* ZrN [Fm3̄m], Ag in solid solution, chemical potentials bounded by the elemental phases or spontaneous vacancy formation, competing compounds not considered: RPBE on r²SCAN geometries (remark: the same calculation in r2SCAN missed its lab check) equilibrium activation energy of diffusion by Zr vacancies, from its most stable site (Zr-rich) 5.06 eV, equilibrium activation energy of diffusion by N vacancies, from its most stable site (Zr-rich) 3.41 eV, equilibrium activation energy of diffusion by Zr vacancies, from its most stable site (N-rich) 3.09 eV, equilibrium activation energy of diffusion by N vacancies, from its most stable site (N-rich) 9.32 eV